Simulation summary

* bare W(110), reaction HfCp(NMe2)3 → C11H22HfN3* + H* (by C-H scission; HfCp(NMe2)3 = (cyclopentadienyl)tris(dimethylamido)hafnium) at a full inhibitor layer of (dimethylamino)dimethyl(octyl)silane (bound by SiMe2(nOct)(NMe2) → SiC11H26N* + CH3*; 1.3 per nm²), 1.48 nm² cell: r2SCAN+rVV10 (remark: an unconfirmed saddle) net Bader charge of the reacting W atom at the TS 0.25 e, net Bader charge of the reacting C atom at the TS 0.24 e, net Bader charge of the reacting H atom at the TS -0.23 e
* methylated amorphous SiO2 (a model of SiOCH), with 2.8 Si-CH3 and 1.4 OH per nm², carrying the product of O-H* + Mo(PhEt)2 → O-Mo(PhEt)(PhEt·H)*, reaction Mo(PhEt)(PhEt·H)* + H2 → MoH(PhEt)* + PhEt·H2, lateral cell area 1.45 nm², under 10 Pa of gas: transition-state theory on r2SCAN+rVV10 (remark: not checked against measurements; a lower path may exist; one patch of a glass that a learned potential made; the precursor's own reaction is doubtful; the slab may have a lower form) Arrhenius parameter Ea for the rate constant from the adsorbed state at 250 °C 0.86 eV, log10 of the attempt frequency for reaction from the adsorbed state in s⁻¹ at 250 °C 10.3, log10[k(250 °C)/s⁻¹] for the adsorbed precursor state reacting 2.0, log10 of the back-reaction rate constant in s⁻¹ at 250 °C 11.1, decadic logarithm of the reaction probability per incident molecule at 250 °C -11.0